{"compound": "YSc2AlN4", "space_group": "Pmm2, No. 25", "method": "PBEsol", "remark": "doubtful: the cell and its end members may not have kept one structure", "YSc3N4–YAl3N4 mixing energy (Pmmm endmembers as reference) [meV/atom]": 65.03}